DFT results

At the DFT (r2SCAN) level, Ni_i at the 90° As-core Shockley partial in cubic As1 Ga1 (#216) (Burgers vector 1/6⟨112⟩, line along ⟨110⟩, glide plane (111), core structure: glide set, with the double-period reconstruction, one defect per 16.0 Å of line) shows a nearest-neighbor distance of Ni in bulk, q = 0 of 2.39 Å, a Löwdin atomic charge on Ni in the bulk (q = 0) of 0.48 e and a V$_{rel}$ in bulk (charge state 0) of 7.4 Å³.

At the r2SCAN with a full core hole level, an O atom (of a hydroxyl; neighbours In at 2.13 Å (which has 5 O), In at 2.16 Å (6 O); H at 0.973 Å; 0.97 Å from the defect) at interstitial H (charge +1; as a hydroxyl; nearest metals In at 2.6 Å, In at 2.7 Å, Ga at 2.9 Å, In at 3.0 Å and Ga at 3.1 Å) in amorphous mixed oxide of indium, gallium and zinc in the atomic proportions 3:1:2 (1 eV smearing, energy calibration from the experimental ZnO peak position) (remark: not checked against measurements; a learned potential made the glass) shows an oxygen K-edge photoabsorption cross section at peak 1 of 2 of 1.50 Mb and an absolute height of the 2nd of 2 peaks in the oxygen K-edge absorption spectrum of 0.35 Mb.

According to PBEsol on r2SCAN+rVV10 geometries, a capacitor at V = 0 (film: wurtzite Al$_{0.67}$Sc$_{0.33}$N (0001), both electrodes: TiN (111) with Ti termination) (8 cation planes thick, ordered alloy with zigzag chains of the rarer cation, at -1% biaxial strain, rock-salt TiN strained to fit the film, abrupt single-domain model) (remark: the same calculation in HSE06 missed its lab check; the electrode is strained by up to 6.5%) has a Φ$_n$ (P pointing away from the interface) of 0.64 eV, an n-type Schottky barrier with polarisation pointing towards the interface of 1.65 eV, a hole barrier Φ$_h$ at the interface with negative bound polarization charge of 2.38 eV and a depth of the valence-band maximum below the electrode Fermi level (P toward the interface) of 1.37 eV.

According to r2SCAN+rVV10, pyridine adsorbed on bare monoclinic WO3(001) (coverage 0.92 per nm², intact) has a q$_{ads}$ (Bader, net) of 0.14 e and an adsorption-induced vacuum level shift of -1.30 eV.